| Formula | Case | Method | Remark | E_a from the adsorbed reactant [eV] |
|---|---|---|---|---|
| reaction Al(acac)Cl2* → Al(acac)Cl* + Cl* on Al-terminated θ-CuAl2(001) | acac: acetylacetonate | rev-vdW-DF2 | this method missed its lab check; an adsorbate has partly split | 0.27 |